Calculated properties

| Formula | Case | Method | Remark | Initial-state ΔBE(O 1s) vs. the O mean in the defect-free film [eV] | Defect-induced initial-state shift in the O 1s binding energy of the same atom [eV] |
|---|---|---|---|---|---|
| amorphous indium-gallium oxide (1:2 In:Ga) | O atom (bonded to 1 In and 2 Ga; 3.42 Å from the defect) at interstitial H (charge -1; as H on metal; nearest metals In at 1.8 Å, Ga at 2.3 Å, Ga at 2.5 Å, In at 3.0 Å and In at 3.1 Å) | DFT-r2SCAN | not checked against measurements; a learned potential made the glass; usually not the lowest form at this charge; without the cell's charged background, about 0.2 eV higher per unit of positive charge; with the core hole its sign may differ | 0.42 | -0.22 |
| amorphous mixed oxide of indium, gallium and zinc in the atomic proportions 4:1:1 | O atom (bonded to 3 In and 1 Zn; 3.57 Å from the defect) at an O vacancy (charge 0; the missing O was bonded to 2 In and 1 Ga; nearest metals Ga at 1.6 Å, In at 1.8 Å, In at 2.5 Å, In at 3.3 Å and In at 3.5 Å) | DFT-r2SCAN | not checked against measurements; a learned potential made the glass; with the core hole its sign may differ | 0.08 | -0.07 |
| amorphous gallium-zinc oxide (1:5 Ga:Zn) | O atom (bonded to 4 Zn; to 5 Zn without the defect; 3.05 Å from the defect) at interstitial H (charge -1; as a hydroxyl; nearest metals Zn at 2.4 Å, Zn at 2.6 Å, Zn at 2.7 Å, Zn at 2.7 Å and Zn at 2.7 Å) | DFT-r2SCAN | not checked against measurements; a learned potential made the glass; metals trap two of the electrons, and in HSE06 such forms are almost never as stable as charge +1; includes a lasting rearrangement of the glass; without the cell's charged background, about 0.2 eV higher per unit of positive charge; with the core hole its sign may differ | -0.62 | -0.44 |
| amorphous In-Zn oxide (In:Zn = 5:1) | O atom (bonded to 4 In; 3.35 Å from the defect) at interstitial H (charge -1; as a hydroxyl; nearest metals Zn at 2.5 Å, In at 2.6 Å, In at 2.9 Å, In at 2.9 Å and In at 3.0 Å) | DFT-r2SCAN | not checked against measurements; a learned potential made the glass; it may ionize in a larger cell; metals trap two of the electrons, and in HSE06 such forms are almost never as stable as charge +1; without the cell's charged background, about 0.2 eV higher per unit of positive charge; with the core hole its sign may differ | 0.51 | -0.26 |
| amorphous mixed oxide of indium, gallium and zinc in the atomic proportions 10:1:1 | O atom (bonded to 3 In and 1 Zn; 3.13 Å from the defect) at interstitial H (charge -1; as H on metal; nearest metals In at 1.8 Å, Zn at 2.2 Å, In at 2.8 Å, In at 3.2 Å and In at 3.2 Å) | DFT-r2SCAN | not checked against measurements; a learned potential made the glass; usually not the lowest form at this charge; includes a lasting rearrangement of the glass; without the cell's charged background, about 0.2 eV higher per unit of positive charge; with the core hole its sign may differ | 0.29 | -0.13 |
| amorphous indium-gallium oxide (2:1 In:Ga) | O atom (bonded to 3 In and 1 Ga; 3.76 Å from the defect) at an O vacancy (charge 0; the missing O was bonded to 4 In; nearest metals In at 1.6 Å, In at 2.2 Å, In at 2.2 Å, In at 2.6 Å and In at 3.6 Å) | DFT-r2SCAN | not checked against measurements; a learned potential made the glass; with the core hole its sign may differ | -0.06 | -0.42 |
| amorphous indium-zinc oxide (1:5 In:Zn) | O atom (bonded to 1 In and 3 Zn; 3.81 Å from the defect) at interstitial H (charge +1; as a hydroxyl; nearest metals In at 2.5 Å, Zn at 2.5 Å, Zn at 2.6 Å, Zn at 2.8 Å and Zn at 2.8 Å) | DFT-r2SCAN | not checked against measurements; a learned potential made the glass; includes a lasting rearrangement of the glass; without the cell's charged background, about 0.2 eV higher per unit of positive charge; with the core hole its sign may differ | 0.03 | 0.25 |
| amorphous Ga₂O₃ | O atom (bonded to 3 Ga; 3.84 Å from the defect) at interstitial H (charge -1; as H on metal; nearest metals Ga at 1.5 Å, Ga at 2.6 Å, Ga at 2.6 Å, Ga at 2.7 Å and Ga at 3.4 Å) | DFT-r2SCAN | not checked against measurements; a learned potential made the glass; usually not the lowest form at this charge; without the cell's charged background, about 0.2 eV higher per unit of positive charge; with the core hole its sign may differ | 0.33 | 0.01 |
| amorphous indium-gallium oxide (1:5 In:Ga) | O atom (bonded to 3 Ga; 2.79 Å from the defect) at an O vacancy (charge +2; the missing O was bonded to 3 Ga; nearest metals Ga at 2.1 Å, Ga at 2.5 Å, Ga at 2.8 Å, Ga at 3.1 Å and Ga at 3.2 Å) | DFT-r2SCAN | not checked against measurements; a learned potential made the glass; without the cell's charged background, about 0.2 eV higher per unit of positive charge; with the core hole its sign may differ | -0.06 | -0.27 |
| amorphous Ga-Zn oxide (Ga:Zn = 5:1) | O atom (bonded to 2 Ga and 1 Zn; 3.16 Å from the defect) at an O vacancy with one H 2.8 Å away (charge -1; as H on metal; the missing O was bonded to 3 Ga; the metals nearest to the vacant site are Ga at 1.5 Å, Ga at 1.6 Å, Ga at 2.3 Å, Ga at 2.9 Å and Ga at 3.1 Å) | DFT-r2SCAN | not checked against measurements; a learned potential made the glass; metals trap two of the electrons; without the cell's charged background, about 0.2 eV higher per unit of positive charge; with the core hole its sign may differ | -0.32 | -0.42 |
| amorphous mixed oxide of indium, gallium and zinc in the atomic proportions 1:4:1 | O atom (bonded to 1 In and 2 Ga; 3.71 Å from the defect) at interstitial H (charge +1; as a hydroxyl; nearest metals Ga at 2.4 Å, Ga at 2.4 Å, Zn at 2.4 Å, Ga at 2.8 Å and Zn at 3.1 Å) | DFT-r2SCAN | not checked against measurements; a learned potential made the glass; without the cell's charged background, about 0.2 eV higher per unit of positive charge; with the core hole its sign may differ | 0.54 | 0.39 |
| amorphous In₂O₃ | O atom (bonded to 4 In; 3.77 Å from the defect) at two interstitial H from a split H2 (charge 0; as one H on metal and a hydroxyl; the metals nearest to either H are In at 1.7 Å, In at 2.7 Å, In at 2.8 Å, In at 2.9 Å and In at 3.2 Å) | DFT-r2SCAN | not checked against measurements; a learned potential made the glass; includes a lasting rearrangement of the glass; with the core hole its sign may differ | 0.33 | -0.04 |
| amorphous mixed oxide of indium, gallium and zinc in the atomic proportions 3:2:1 | O atom (bonded to 1 In and 2 Ga; 3.00 Å from the defect) at interstitial H (charge -1; as a hydroxyl; nearest metals Ga at 2.5 Å, In at 2.6 Å, Zn at 2.6 Å, Zn at 3.0 Å and In at 3.1 Å) | DFT-r2SCAN | not checked against measurements; a learned potential made the glass; it may ionize in a larger cell; metals trap two of the electrons, and in HSE06 such forms are almost never as stable as charge +1; includes a lasting rearrangement of the glass; without the cell's charged background, about 0.2 eV higher per unit of positive charge; with the core hole its sign may differ | 0.15 | 0.06 |
| amorphous gallium-zinc oxide (1:2 Ga:Zn) | O atom (bonded to 1 Ga and 2 Zn; 3.33 Å from the defect) at an O vacancy holding one H (charge -1; as H on metal; the missing O was bonded to 4 Zn; nearest metals Zn at 1.8 Å, Zn at 1.8 Å, Zn at 2.0 Å, Zn at 2.2 Å and Ga at 3.1 Å) | DFT-r2SCAN | not checked against measurements; a learned potential made the glass; it may ionize in a larger cell; metals trap two of the electrons, and in HSE06 such forms are almost never as stable as charge +1; without the cell's charged background, about 0.2 eV higher per unit of positive charge; with the core hole its sign may differ | -0.43 | -0.25 |
| amorphous mixed oxide of indium, gallium and zinc in the atomic proportions 2:3:1 | O atom (bonded to 1 In, 1 Ga and 1 Zn; 2.93 Å from the defect) at interstitial H (charge -1; as a hydroxyl; nearest metals Ga at 2.3 Å, Ga at 2.4 Å, In at 2.7 Å, In at 2.8 Å and In at 3.0 Å) | DFT-r2SCAN | not checked against measurements; a learned potential made the glass; metals trap two of the electrons, and in HSE06 such forms are almost never as stable as charge +1; includes a lasting rearrangement of the glass; without the cell's charged background, about 0.2 eV higher per unit of positive charge; with the core hole its sign may differ | -0.19 | -0.14 |
| amorphous gallium-zinc oxide (1:1 Ga:Zn) | O atom (bonded to 1 Ga and 2 Zn; 3.10 Å from the defect) at an O vacancy (charge +2; the missing O was bonded to 1 Ga and 2 Zn; nearest metals Zn at 1.9 Å, Ga at 2.4 Å, Zn at 2.4 Å, Ga at 2.7 Å and Zn at 2.8 Å) | DFT-r2SCAN | not checked against measurements; a learned potential made the glass; without the cell's charged background, about 0.2 eV higher per unit of positive charge; with the core hole its sign may differ | -0.43 | -0.36 |